First-principles data

TiV on amorphous ZrO2 | r2SCAN (remark: a learned potential made the glass; this method failed a lab check: effective work function on HfO₂) | Φ_m,eff 3.85 eV
I-42d AgGaS2(101) on P-4m2 AlInP2(100) [zincblende (110)] | r2SCAN+rVV10 with HSE06 band edges | valence band offset ΔE_v (positive if lower in AlInP2) -0.334 eV | conduction band offset ΔE_c (positive if lower in AlInP2) -0.249 eV
LaCuOSe(101) (P4/nmm) with an Al(111) (Fm-3m) overlayer, lattice match 2 | r2SCAN+rVV10 with HSE06 band edges (remark: this method failed a lab check: a barrier's change between two metals on one substrate) | barrier height Φ_Bn 1.44 eV | barrier height Φ_Bp 1.18 eV
SnS/Cu2WS4 bilayer | HSE06 with r2SCAN's spin-orbit shift | computed band gap E_g of Cu2WS4 2.48 eV | computed band gap E_g of SnS 2.13 eV